crystal & system & theory & remark & stable charge with the Fermi level at the VBM of 4H-SiC [e] & stable charge with the Fermi level at the CBM of 4H-SiC [e] \\
\hline
C on Si's site with added H near the interface of SiO2 on the polar faces of 4H-SiC & 1.4 Å into the 4H-SiC from interface 2, the C face, (000-1), of 4H-SiC against SiO2 & HISS & one site in one model; shallow levels aren't counted; includes a wider rearrangement of the stack; its depth differs with its charge & 3 & -1 \\